When CdZnS2 (space group I-42d) is calculated with r2SCAN meta-GGA, the one-dimensional r.m.s. amplitude of vibration of cadmium atoms at 0 K is 0.045 Å, the one-dimensional r.m.s. amplitude of vibration of zinc atoms at 0 K is 0.048 Å and the one-dimensional r.m.s. amplitude of vibration of sulfur atoms at 0 K is 0.051 Å.
When Tl$_{2}$Mg(SeO$_{4}$)$_{2}$·6H$_{2}$O (space group P2$_{1}$/c, no. 14) is calculated with r2SCAN meta-GGA, the specific heat capacity at constant volume c$_{V}$ (T = 298 K) is 0.533 J/g·K.